Simulation summary

Task: estimate the LDA (VWN) result for trigonal Ba₃FeSn₂O₉ in P3̄m1, #164 (pressurized to 10 GPa).
Answer: density of states within about 0.4 eV of the Fermi energy 0.285 states/eV per atom, spin polarization around the Fermi energy -36.66 % and maximum spin magnetic moment on a single atom 2.978 Bohr magnetons

Task: estimate the LAK result for orthorhombic Cu₃Co₄Ni₅ in Pmm2, #25 (pressurized to 20 GPa).
Answer: density of states within about 0.4 eV of the Fermi energy 0.768 states/eV per atom, spin polarization around the Fermi energy -67.09 % and maximum spin magnetic moment on a single atom 2.003 Bohr magnetons

Task: estimate the LDA result for orthorhombic ZrSnTe₁₀ in Amm2, #38 (pressurized to 6 GPa).
Answer: density of states within about 0.4 eV of the Fermi energy 0.409 states/eV per atom

Q: What does mBEEF give for tetragonal Sr₄WSnO₈ in P4/mmm, #123?
A: The density of states within about 0.4 eV of the Fermi energy is 0.185 states/eV per atom.

Task: estimate the r²SCAN result for trigonal Nb₃Co₈Zn in P3m1, #156.
Answer: density of states within about 0.4 eV of the Fermi energy 1.105 states/eV per atom, spin polarization around the Fermi energy -21.37 % and maximum spin magnetic moment on a single atom 1.543 Bohr magnetons

Q: What does HSE06 give for monoclinic Sc₆TeSe₄ in C2/m, #12 (at the lattice parameters of Sc₆TeS₄)?
A: The density of states within about 0.4 eV of the Fermi energy is 0.396 states/eV per atom.

Q: What does SCAN+rVV10 give for HfCo2Ga in Fm-3m?
A: The density of states within about 0.4 eV of the Fermi energy is 0.427 states/eV per atom, the spin polarization around the Fermi energy is 40.98 % and the maximum spin magnetic moment on a single atom is 0.760 Bohr magnetons.

Q: What does optB88-vdW give for orthorhombic La₃Rh₂ZnGa₂ in Amm2, #38?
A: The density of states within about 0.4 eV of the Fermi energy is 0.761 states/eV per atom.

Task: estimate the PBEsol result for Ru2Co3Si10 in R-3m.
Answer: density of states within about 0.4 eV of the Fermi energy 0.397 states/eV per atom

Q: What does MS2 give for LaAg7O12 in Im-3?
A: The density of states within about 0.4 eV of the Fermi energy is 0.299 states/eV per atom.

Q: What does r²SCAN give for tetragonal Ni₉Al₂Si in P4/mmm, #123 (pressurized to 3 GPa)?
A: The density of states within about 0.4 eV of the Fermi energy is 0.879 states/eV per atom.

Task: estimate the HSE06 result for orthorhombic Pd₆AlSn in Amm2, #38.
Answer: density of states within about 0.4 eV of the Fermi energy 0.456 states/eV per atom